compound & space group & method & result \\
\hline
yttrium(III) telluride (Y₂Te₃) & Fddd, #70 & HSE & computed least direct gap 1.29 eV \\
Ag2MgSiSe4 & I-4 & HSE & computed least direct gap 2.28 eV \\
delafossite copper indium oxide & - & HSE & computed least direct gap 2.68 eV; computed band gap with spin-orbit coupling 1.72 eV \\
Ba₂SrO₃ & Immm, #71 & HSE & computed least direct gap 3.54 eV; computed band gap with spin-orbit coupling 3.52 eV \\